{"compound": "clean (111) surface of copper", "system": "reaction RuCp2 → C10H9Ru* + H* (by C-H scission; RuCp2 = bis(cyclopentadienyl)ruthenium) at a full inhibitor layer of pyridine (bound by pyridine → C5H4N* + ½ H2; 4.7 per nm²), 1.48 nm² cell, gas at 10 Pa", "method": "transition-state theory on r²SCAN+rVV10", "remark": "not checked against measurements; from a constrained structure, not a true saddle; the final products' energy is unknown; the inhibitors move aside, over an unknown barrier; with estimated vibrations", "log10 of the site-normalised net rate (s⁻¹) at 150 °C, parallel reactions not considered": -47.3, "log10 of the site-normalised net rate (s⁻¹) at 250 °C, parallel reactions not considered": -38.2, "log10 of the site-normalised net rate (s⁻¹) at 350 °C, parallel reactions not considered": -32.0}
{"compound": "the gas-phase dissociative electron attachment e⁻ + RuHF2 → RuHF⁻ + F", "method": "B2GP-PLYP-D3(BJ)//ωB97X-D3(BJ)", "remark": "not checked against measurements", "thermochemical threshold Eth(0 K) [eV]": 2.85}
{"compound": "gas-phase reaction Ru(C2H5)Cp(CO)2 + B(OH)(OSiH3)2 → Ru(OB(OSiH3)2)Cp(CO)2 + C2H6", "system": "second reactant: a molecular model of boron's hydroxyl; surface modeled: silica", "method": "r²SCAN-D4//ωB97X-D3(BJ)", "remark": "not checked against measurements", "relative enthalpy ΔH of the singlet TS in step 1 of 2 at 298 K (separated reactants as zero) [kJ mol⁻¹]": 138.0}
{"compound": "gaseous GeCpCl3⁺", "system": "doublet, cation of: trichloro(cyclopentadienyl)germane", "method": "ωB97X-D3(BJ)", "E_ZPE [eV]": 2.401}